An O atom (bonded to 1 In, 2 Ga and 1 Zn; 2.84 Å from the defect) at an O vacancy (charge +2; the missing O was bonded to 3 In; nearest metals In at 2.3 Å, In at 2.6 Å, In at 2.7 Å, Ga at 2.8 Å and Ga at 3.1 Å) in amorphous InGaZnO4 (cooled at 3 K/ps) was studied in r²SCAN (remark: such values missed their lab check; a learned potential made the glass), where its ¹⁷O quadrupole coupling constant (C_Q) equals -1.57 MHz and its EFG asymmetry parameter η equals 0.23.